Computed values

crystal & system & theory & remark & net Ir loading per cycle at T = 200 °C [atoms/nm²] \\
\hline
thermal ALD of Ir on Ir(211) using Ir(CH₂CHCH₂)₃ and H₂ & doses: 10 Pa for 2 s then 100 Pa for 10 s, with 5 s purges & a mean-field microkinetic model on RPBE//rev-vdW-DF2 (worse than guessing on published processes) & this model missed its lab check; every site acts as a step edge in the model; the precursor already loosens a ligand as it lands; the model has no sink for the precursor's carbon, so any that stays limits growth; self-limited growth, with solid C favoured & 0.78 \\